DFT results

## KCdSbCl6 in P312, neutral Sb interstitial, 27-atom cell
HSE06 results
calculated widest gap near the Fermi level: 1.713 eV
calculated gap between filled and empty levels: 1.713 eV
net spin moment of the cell: 1 μB
largest spin moment on one atom: 0.261 μB